Ga2Se (space group No. 141) by r2SCAN+rVV10 => net moment 0.00 μB per atom
SiB12C2 (space group Cm) by DFT (r2SCAN) => net moment 0.00 μB per atom
MnZnSe2 (space group No. 31) by hybrid DFT (HSE06) => net moment 0.00 μB per atom
Fe3Ag4KF14 (space group No. 166) by DFT (r2SCAN) (remark: the magnetic order is undecided) => net moment 0.23 μB per atom
TiGa2CoO6 (space group No. 58) by r2SCAN+U => net moment 0.00 μB per atom
BN (space group No. 26) by DFT (r2SCAN) => net moment 0.00 μB per atom
In2Hg2Se3 (space group No. 166) by r2SCAN+rVV10 => net moment 0.00 μB per atom
MoVF8 (space group No. 12) by HSE06+D3 => net moment 0.00 μB per atom
Ta2Ni5Ir2Se (space group I4/mmm) by r2SCAN+rVV10 => net moment 0.00 μB per atom
W4ScB (space group No. 129) by DFT (r2SCAN) => net moment 0.00 μB per atom
V3Al5Be4O16 (space group No. 11) by r2SCAN+U => net moment 0.00 μB per atom
Ba4Sb2S (space group No. 122) by r2SCAN+rVV10 => net moment 0.00 μB per atom